Simulation summary

Formula	Case	Theory	Remark	Result
(2×1)-reconstructed Si(100) surface with each dimer atom capped by one H	C atom (in C9H24HfN3; bonded to 2 H, N and C; one of 3 alike) of the adsorbed product of the step Si-H* + Hf(NEtMe)4 → Si-Hf(NEtMe)3* + HNEtMe, coverage 0.85 per nm²	PBEsol ΔSCF on r2SCAN+rVV10 geometries	its lab check passed, but had no case like this; the product may have lower forms	core-level C 1s binding energy (from the vacuum level of the adsorbate-free surface, calibrated to one measured line) 290.79 eV
silanol-terminated SiO₂ (α-cristobalite, (101) face) with 4.9 single ≡Si–OH sites per nm²	C atom (in C6H19HfN4; bonded to 3 H and N; one of 2 alike) of the adsorbed product of the step O-Hf(NEtMe)3* + N2H4 → O-Hf(NEtMe)2(NHNH2)* + HNEtMe (earlier: Hf(NEtMe)4 binds at O-H and loses NEtMe as HNEtMe), coverage 0.61 per nm²	PBEsol ΔSCF on r2SCAN+rVV10 geometries	its lab check passed, but had no case like this; the product may have lower forms	core-level C 1s binding energy (from the vacuum level of the adsorbate-free surface, calibrated to one measured line) 290.85 eV
bare a-InGaZnO₄ surface	C atom (in CH3; bonded to 3 H, and to In of the surface) of reacted ZnMe2 (split into CH3Zn (on O) and CH3 (on In)), coverage 0.86 per nm²	HSE06 ΔSCF on r2SCAN+rVV10 geometries	its lab check passed, but had no case like this; one small patch, and a learned potential made the glass; other products may be lower	core-level C 1s binding energy (from the vacuum level of the adsorbate-free surface, calibrated to one measured line) 289.69 eV
Al₂O₃(0001) (α phase, clean surface)	C atom (in C2F3O2; bonded to 2 O and C) of reacted CF3COOH (split into C2F3O2 (on Al) and H (on O)), coverage 0.73 per nm²	HSE06 ΔSCF on r2SCAN+rVV10 geometries	its lab check passed, but had no case like this; other products may be lower; less sure, as electrons probably drifted into a level that the hole pulls down	core-level C 1s binding energy (from the vacuum level of the adsorbate-free surface, calibrated to one measured line) 294.73 eV
bare Rh(111)	C atom (bonded to H, 2 C and Co; one of 5 alike) of intact adsorbed CoCp(CO)2, coverage 1.01 per nm²	PBEsol ΔSCF on r2SCAN+rVV10 geometries	its lab check passed, but had no case like this; at best metastable, as a reacted form is lower	core-level C 1s binding energy (from the Fermi level, calibrated to one measured line) 284.20 eV
gaseous (hexafluoroacetylacetonato)(vinyltrimethylsilane)copper (Cu(hfac)(vtms))	C atom (bonded to 2 H, C and Cu), isolated molecule	PBEsol ΔSCF on r2SCAN+rVV10 geometries	its lab check passed, but lacked some of these elements	core-level C 1s binding energy (from the vacuum level, calibrated to one measured line) 290.70 eV; core-level C 1s binding-energy shift (relative to C bonded to 4 H in gaseous CH4) -0.13 eV
clean Ir(111) surface	C atom (bonded to 3 H and Ga; C-Ga 2.00 Å) of intact adsorbed GaMe3, coverage 0.98 per nm²	PBEsol ΔSCF on r2SCAN+rVV10 geometries	its lab check passed, but had no case like this; at best metastable, as a reacted form is lower	core-level C 1s binding energy (from the Fermi level, calibrated to one measured line) 283.21 eV
clean m-HfO₂(-111)	C atom (bonded to 3 H and Si; one of 3 alike) of intact adsorbed SiMe3Cl, coverage 0.76 per nm²	PBEsol ΔSCF on r2SCAN+rVV10 geometries	its lab check passed, but had no case like this; at best metastable, as a reacted form is lower	core-level C 1s binding energy (from the vacuum level of the adsorbate-free surface, calibrated to one measured line) 290.23 eV
clean W(110) surface	C atom (bonded to 3 H and O) of intact adsorbed MeOH, coverage 0.88 per nm²	PBEsol ΔSCF on r2SCAN+rVV10 geometries	its lab check passed, but had no case like this	core-level C 1s binding energy (from the Fermi level, calibrated to one measured line) 286.44 eV
gaseous 1-dimethylamino-2-methyl-2-propanol (Hdmamp)	C atom (bonded to 2 H, N and C), isolated molecule	PBEsol ΔSCF on r2SCAN+rVV10 geometries	-	core-level C 1s binding energy (from the vacuum level, calibrated to one measured line) 291.09 eV; core-level C 1s binding-energy shift (relative to C bonded to 4 H in gaseous CH4) 0.25 eV
gaseous bis(1-dimethylamino-2-propoxo)nickel (Ni(dmap)2)	C atom (bonded to 3 H and N; one of 4 alike), isolated molecule	HSE06 ΔSCF on r2SCAN+rVV10 geometries	its lab check passed, but lacked some of these elements	core-level C 1s binding energy (from the vacuum level, calibrated to one measured line) 291.09 eV; core-level C 1s binding-energy shift (relative to C bonded to 4 H in gaseous CH4) 0.25 eV
gaseous hexacarbonylmolybdenum (Mo(CO)6)	C atom (bonded to O and Mo; one of 6 alike), isolated molecule	PBEsol ΔSCF on r2SCAN+rVV10 geometries	its lab check passed, but lacked some of these elements	core-level C 1s binding energy (from the vacuum level, calibrated to one measured line) 293.40 eV; core-level C 1s binding-energy shift (relative to C bonded to 4 H in gaseous CH4) 2.56 eV
bare Ge(100), with buckled dimers (p(2×2))	C atom (in C2H6Al; bonded to 3 H and Al; one of 2 alike) of reacted AlMe3 (split into C2H6Al (on Ge) and CH3 (on Ge)), coverage 0.78 per nm²	PBEsol ΔSCF on r2SCAN+rVV10 geometries	its lab check passed, but had no case like this; other products may be lower	core-level C 1s binding energy (from the vacuum level of the adsorbate-free surface, calibrated to one measured line) 288.45 eV
gaseous (tert-butylimido)tris(dimethylamido)tantalum (Ta(NtBu)(NMe2)3)	C atom (bonded to N and 3 C), isolated molecule	r2SCAN ΔSCF on r2SCAN+rVV10 geometries	its lab check passed, but lacked some of these elements	core-level C 1s binding energy (from the vacuum level, calibrated to one measured line) 290.89 eV; core-level C 1s binding-energy shift (relative to C bonded to 4 H in gaseous CH4) 0.05 eV; initial-state part of the C 1s shift (relative to C bonded to 4 H in gaseous CH4) 1.50 eV; final-state (screening) part of the C 1s shift (relative to C bonded to 4 H in gaseous CH4) -1.45 eV
(10-10) surface of AlN with one NH₂ group bound to each outermost aluminum atom and one hydrogen atom to each outermost nitrogen atom	C atom (in C4H10Al; bonded to 3 H and C; one of 2 alike) of the adsorbed product of the step N-H* + AlEt3 → N-AlEt2* + C2H6, coverage 1.08 per nm²	PBEsol ΔSCF on r2SCAN+rVV10 geometries	its lab check passed, but had no case like this; the product may have lower forms	core-level C 1s binding energy (from the vacuum level of the adsorbate-free surface, calibrated to one measured line) 288.92 eV
clean Ru(0001) surface	C atom (in CH3Ga; bonded to 3 H and Ga) of reacted GaMe3 (split into CH3Ga (on Ru) and 2 × CH3 (on Ru)), coverage 0.99 per nm²	RPBE ΔSCF on r2SCAN+rVV10 geometries	its lab check passed, but had no case like this; other products may be lower	core-level C 1s binding energy (from the Fermi level, calibrated to one measured line) 283.80 eV
β-Si3N4(0001) with 6.0 NH2 and 6.0 NH per nm²	C atom (in C2H10HfN3; bonded to 3 H and N; one of 2 alike) of the adsorbed product of the step N-Hf(NH2)(NMe2)2* + NH3 → N-Hf(NH2)2(NMe2)* + HNMe2 (earlier: Hf(NMe2)4 binds at N-H and loses NMe2 as HNMe2, then NH3 replaces the grafted group's NMe2 with NH2, releasing HNMe2), coverage 0.67 per nm²	r2SCAN ΔSCF on r2SCAN+rVV10 geometries	its lab check passed, but had no case like this; the product may have lower forms	core-level C 1s binding energy (from the vacuum level of the adsorbate-free surface, calibrated to one measured line) 289.14 eV
bare RuAl(110)	C atom (in C2H5O; bonded to 2 H, O and C) of reacted Si(OEt)4 (split into C6H15O3Si (on Al and Ru) and C2H5O (on Al and Ru)), coverage 1.00 per nm²	PBEsol ΔSCF on r2SCAN+rVV10 geometries	its lab check passed, but had no case like this; other products may be lower	core-level C 1s binding energy (from the Fermi level, calibrated to one measured line) 285.92 eV
gaseous pentaethoxoniobium (Nb(OEt)5)	C atom (bonded to 2 H, O and C; one of 5 alike), isolated molecule	r2SCAN ΔSCF on r2SCAN+rVV10 geometries	its lab check passed, but lacked some of these elements	core-level C 1s binding energy (from the vacuum level, calibrated to one measured line) 291.63 eV; core-level C 1s binding-energy shift (relative to C bonded to 4 H in gaseous CH4) 0.79 eV; initial-state part of the C 1s shift (relative to C bonded to 4 H in gaseous CH4) 1.80 eV; final-state (screening) part of the C 1s shift (relative to C bonded to 4 H in gaseous CH4) -1.01 eV
clean TiN(100)	C atom (bonded to 2 H, C and S) of intact adsorbed BuSH, coverage 0.86 per nm²	RPBE ΔSCF on r2SCAN+rVV10 geometries	its lab check passed, but had no case like this; the hole is probably overscreened in this small cell	core-level C 1s binding energy (from the Fermi level, calibrated to one measured line) 286.38 eV
clean Co(0001) surface	C atom (in CH3O2S; bonded to 3 H and S) of reacted MeSO3H (split into CH3O2S (on Co) and OH (on Co)), coverage 1.19 per nm²	RPBE ΔSCF on r2SCAN+rVV10 geometries	its lab check passed, but had no case like this; other products may be lower	core-level C 1s binding energy (from the Fermi level, calibrated to one measured line) 285.17 eV
Mo(110), with half a layer of O in threefold hollows (2×1)	C atom (in C9H17N2Zr; bonded to H, 2 C and Zr; one of 5 alike) of reacted ZrCp(NMe2)3 (split into C9H17N2Zr (on Mo and O) and C2H6N (on Mo)), coverage 0.89 per nm²	RPBE ΔSCF on r2SCAN+rVV10 geometries	its lab check passed, but had no case like this; other products may be lower	core-level C 1s binding energy (from the Fermi level, calibrated to one measured line) 284.87 eV
OH-terminated m-ZrO₂(-111) (4.5 bridging OH nm⁻²)	C atom (bonded to 3 H and C) of intact adsorbed EtOH, coverage 0.75 per nm²	PBEsol ΔSCF on r2SCAN+rVV10 geometries	its lab check passed, but had no case like this; a bond of the surface opens	core-level C 1s binding energy (from the vacuum level of the adsorbate-free surface, calibrated to one measured line) 290.08 eV